Within PET-OMAD-S (machine-learned potential), AgGaGeO₄ (I4̄) is found to have an incompressibility of 72 GPa. Within PBEsol, In₅GaAs₃Bi₃ (P3m1) is found to have an incompressibility of 44 GPa. Within PET-MAD-S 1.6 (machine-learned potential), KNaSn₂Cl₆ (R3) is found to have an incompressibility of 8 GPa. In2PtAg (P4/mmm) was studied in PBEsol, where its incompressibility equals 118 GPa. Within PET-OMat-S (machine-learned potential), ordered GaP₀.₈Sb₀.₂ (R3m) is found to have an incompressibility of 65 GPa. Within HSE06, HfTiGe (Ima2) is found to have an incompressibility of 142 GPa. CuSnSb (Pmn2₁) was studied in PBEsol, where its incompressibility equals 75 GPa. Within PET-MAD-S 1.6 (machine-learned potential), KMg₄Bi₃ (R3̄m) is found to have an incompressibility of 28 GPa. Within r2SCAN, Au₃In (Pm3̄m) is found to have an incompressibility of 129 GPa. Y₂PtGa₃ (Cm) was studied in PBEsol, where its incompressibility equals 100 GPa. Li₃TaS₄ (P4̄3m) was studied in PET-MAD-S 1.6 (machine-learned potential), where its incompressibility equals 12 GPa. BaCaAuAg (F4̄3m) was studied in PBEsol, where its incompressibility equals 40 GPa. Ta₂PtPd (Cmmm) was studied in HSE06, where its incompressibility equals 247 GPa. Within SevenNet-0 (machine-learned potential), Sc3Zn2Ga (P4/mmm) is found to have an incompressibility of 74 GPa. Cd₄Mg₃Se₂Te₅ (R3m) was studied in PET-MAD-S 1.6+D3(BJ) (machine-learned potential), where its incompressibility equals 41 GPa. La₂Al₂Te (R3̄m) was studied in PBEsol, where its incompressibility equals 64 GPa.